compound; symmetry; system; method; remark; result
monoclinic ZrO2; P21/c; Pd on Zr's site, net spin 2 μB at charge +2 and 1 μB at charge +1, in a metastable form at charge +1; HISS; "the same atoms are lower as another defect; such values missed their lab check"; emission width at 0 K (electron capture at charge +2) 0.49 eV
amorphous Ga-Zn-O with Ga:Zn = 1:2; -; "Ga atom (with a share of the trapped electrons; neighbours O at 1.83, 1.89 and 1.90 Å; nearest metal Zn at 2.58 Å; 1.59 Å from the defect) at an O vacancy (charge 0; the missing O was bonded to 1 Ga and 2 Zn; nearest metals Zn at 1.3 Å, Ga at 1.6 Å, Zn at 1.7 Å, Zn at 3.4 Å and Ga at 3.5 Å)"; HSE06 ΔSCF on r2SCAN geometries; "not checked against measurements; a learned potential made the glass"; core-level Ga 2p binding-energy shift (relative to its element's mean in the defect-free film) -0.52 eV
amorphous Ga-Zn-O with Ga:Zn = 1:5; -; "Ga atom (neighbours O at 1.83, 1.89 and 1.89 Å; nearest metal Zn at 2.73 Å; 1.82 Å from the defect) with the most spin in its sphere at an O vacancy holding one H (charge 0; as H on metal; the missing O was bonded to 2 Ga and 1 Zn; nearest metals Ga at 1.8 Å, Ga at 1.8 Å, Zn at 1.9 Å, Zn at 3.3 Å and Zn at 3.4 Å)"; r2SCAN; "not checked against measurements; a learned potential made the glass; it may ionize in a larger cell; this method's Ga and In couplings were 30 to 70% too small in two measured radicals; the isotropic part lacks core polarization; this form is never the stable one in HSE06"; "isotropic ⁶⁹Ga hyperfine coupling 2900 MHz; principal ⁶⁹Ga hyperfine value (smallest in size) 2821 MHz; principal ⁶⁹Ga hyperfine value (middle in size) 2822 MHz; principal ⁶⁹Ga hyperfine value (largest in size) 3057 MHz"
monoclinic ZrO2, space group P21/c, doped with holmium (18.8% of cation sites) and containing 4.69% compensating oxygen vacancies; -; zero external stress, random alloy modelled by one Zr26Ho6O61 SQS; r2SCAN+rVV10; not checked against measurements; "Hill bulk modulus 174 GPa; Hill shear modulus 82 GPa"